| Formula | Space group | Functional | Result |
|---|---|---|---|
| Ca2Ni6P5 | I4/mmm | r²SCAN | ε<sub>2</sub> at 0.5 eV excluding the intraband (Drude) term 62; ε<sub>2</sub> at 0.75 eV excluding the intraband (Drude) term 35; ε<sub>2</sub> at 1 eV excluding the intraband (Drude) term 23; ε<sub>2</sub> at 1.25 eV excluding the intraband (Drude) term 15; ε<sub>2</sub> at 1.5 eV excluding the intraband (Drude) term 12; ε<sub>2</sub> at 2 eV excluding the intraband (Drude) term 11 |
| Na<sub>3</sub>InU<sub>3</sub>Se<sub>8</sub> | R-3m | r2SCAN+rVV10 | average QTAIM charge of Na 0.86 e; average QTAIM charge of In 1.17 e; average QTAIM charge of U 1.89 e; average QTAIM charge of Se -1.18 e |
| Fr2NaCoH6 | P-3m1 | r²SCAN | energy separation ΔE to the next valence band 0.00 eV |
| BaPt2In | P63/mmc | r²SCAN | ε′(633 nm) -3.7; absorptive part ε<sub>2</sub> of the complex permittivity for 633 nm light 8.8 |